Simulation summary

| compound | symmetry | system | theory | remark | result |
|---|---|---|---|---|---|
| MgAl2TiO6 | R3, #146 | V_O defect, 9b position, fractional coordinates 0.06, 0.7, 0.28, optimal growth conditions for forming the defect | r²SCAN with HSE06 band edges | further charges may be stable | E_form at the VBM (q = +2) -4.62 eV; E_form at the VBM (q = +1) -1.19 eV; E_form at the VBM (q = 0) 2.82 eV |
| CuNi2(PO4)2 | P21/c, #14 | (0 1 1)-oriented surface, Ni-terminated, with half a plane of O and O beneath | r²SCAN+U | - | specific surface energy 0.72 J/m2 |
| BaPdTe | I41md, #109 | Br_Te defect, Δμ at the growth limit of lowest defect ΔHf | r²SCAN+rVV10 with HSE06 band edges | - | E_form (EF at midgap) 1.56 eV |
| Mg4Te3S | Pmn21 | (110) surface, ending in Te over Mg and Te | r²SCAN+rVV10 | - | out-of-plane displacement of outer tellurium atoms (positive away from the slab centre) 0.15 Å |
| AuTeCl | P21/c, #14 | - | DFT-HSE06 | - | calculated monolayer bandgap Eg 2.10 eV |
| Ba2NiTeO6 | R-3m, #166 | (10-14)-oriented surface, terminated by half a plane of Ba, with O beneath, from the bulk band edges | r²SCAN+U | - | CBM depth below vacuum 1.37 eV |
| Sr3AlAs3 | Cmce | Li on Sr's site, site 8f at 0 0.17 0.15, in the growth that favours it most | r²SCAN+rVV10 with HSE06 band edges | further charges may be stable | E_form (EF at midgap) 0.88 eV |
| Ru2P | Pnma, #62 | (2 1 0)-oriented surface, RuP-terminated, with Ru beneath | DFT-r2SCAN | - | out-of-plane displacement of outer ruthenium atoms (positive away from the slab centre) -0.32 Å; out-of-plane displacement of outer phosphorus atoms (positive away from the slab centre) -0.10 Å |
| Y0.375La0.625VO4 | I41/amd, #141 | disordered solid solution | DFT-r2SCAN | - | average nearest-neighbor distance d(La–O) 2.50 Å; average nearest-neighbor distance d(Y–O) 2.40 Å |
| CsOH | Pnma, #62 | K_Cs defect, Δμ at the growth limit of lowest defect ΔHf | r²SCAN with HSE06 band edges | - | E_form (EF at midgap) 0.23 eV |
| α-Al2O3 | R-3c | C on Al's site next to Hf on Al's site | DFT-r2SCAN | C_Al–Hf_Al(0) has rearranged away from the named sites; C_Al–Hf_Al(-2) has rearranged away from the named sites | charge-state transition level (0/2−) referenced to the VBM 5.04 eV |
| Tl3Cu3Ta2S8 | C2, #5 | V_Ta defect | r²SCAN+rVV10 with HSE06 band edges | further charges may be stable | charge-state transition level (3−/5−) referenced to the VBM 2.09 eV; charge-state transition level (3−/5−) under the CBM 0.53 eV |
| HfSnS3 | Pnma, #62 | - | r²SCAN+rVV10 | - | minimum Hf–S interatomic distance 2.51 Å; minimum Sn–S interatomic distance 2.60 Å |
| alpha-SnSe | - | N_Se defect | r²SCAN+rVV10 with HSE06 band edges | - | charge-state transition level (0/−) referenced to the VBM 0.01 eV |
| C3H8Cl5N2NaO2Os | P-1, #2 | (1 0 0)-oriented surface, terminated by Cl (out of H2ClO), with H2O (out of H2ClO) and Cl beneath | r²SCAN+rVV10 | - | E − E_VBM of occupied surface states 0.31 eV; offset of the empty surface band minimum below the bulk CBM 0.12 eV; average surface stress (fxx + fyy)/2 (positive in tension) -0.1 N/m |
| monoclinic ZrO2 | P21/c | F on O's site next to N on O's site | DFT-r2SCAN | - | E_rel (lowest found at r = 3.6 Å, q = 0, zero at the nearest pair) 0.10 eV; E_rel (lowest found at r = 4.04 Å, q = 0, zero at the nearest pair) 0.03 eV; E_rel (lowest found at r = 4.05 Å, q = 0, zero at the nearest pair) 0.11 eV; E_rel (lowest found at r = 4.2 Å, q = 0, zero at the nearest pair) 0.06 eV; E_rel (lowest found at r = 4.3 Å, q = 0, zero at the nearest pair) -0.03 eV; E_rel (lowest found at r = 4.64 Å, q = 0, zero at the nearest pair) 0.14 eV |